Within HSE12, FeSi4As3P (P1) (remark: doubtful: it includes the strain energy of another functional's geometry) is found to have an energy of mixing from FeSi4P4 and FeSi4As4 in the P1 structure of 14.62 meV/atom. Within HSE, FeSi$_{4}$As$_{2}$P$_{2}$ (P1) is found to have an energy of mixing from FeSi4P4 and FeSi4As4 in the P1 structure of 15.14 meV/atom.